Simulation summary

| formula | symmetry | method | remark | formation enthalpy [eV/atom] |
|---|---|---|---|---|
| rhombohedral Ni$_5$Pb | R32 | DFT (PBEsol) | - | 0.17 |
| tetragonal SrHfPd$_2$ | P4/mmm | OFR2 | - | -0.60 |
| hexagonal Hf$_2$In | P6$_3$/mmc | BEEF-vdW | - | -0.06 |
| ZrTiNi2Ge4 | P4mm | DFT-LDA | - | -0.56 |
| hexagonal MgW$_4$AlC$_2$ | P-6m2 | MACE-MPA-0 (machine-learned potential) | - | 0.10 |
| monoclinic Ag$_2$HgCl$_2$Br$_2$ | C2 | PET-OMAD-S+D3(BJ) (machine-learned potential) | - | -0.48 |
| trigonal Cu$_2$In$_3$ | P-3m1 | DFT (PBEsol) | - | 0.05 |
| AcAlTe2 | P2_1/m, monoclinic | DFT-LDA | - | -1.03 |
| Pb2PtS6 | C2/m | rev-vdW-DF2 | doubtful: it includes the strain energy of another functional's geometry | -0.26 |
| La2SbTe | P4/mmm | r2SCAN meta-GGA | - | -1.73 |
| rhombohedral MgHg$_3$S$_2$Se$_2$ | R3m | WC | - | -0.54 |
| rhombohedral CsNa$_2$LaBr$_6$ | R3 | r2SCAN meta-GGA | - | -2.14 |